Simulation summary

| formula | system | method | remark | result |
|---|---|---|---|---|
| AlMe2Cl adsorbed on bare MgO(100) | coverage 0.71 per nm², intact | r2SCAN+rVV10 | not checked against measurements; counts from the monomer, though the vapour can be largely dimers | adsorbate binding energy Eb (more negative = stronger binding) -2.30 eV |
| Ru-on-Ru(0001) thermal ALD (Ru(CH2CHCH2)2(cod) → N2H4) | doses: 10 Pa for 2 s then 100 Pa for 10 s, with 5 s purges, cod: 1,5-cyclooctadiene | a mean-field microkinetic model on rev-vdW-DF2 (worse than guessing on published processes) | this model missed its lab check; the model has no sink for the precursor's carbon, so any that stays limits growth; self-limited growth | net Ru GPC at 400 °C 1.2 atoms/nm² |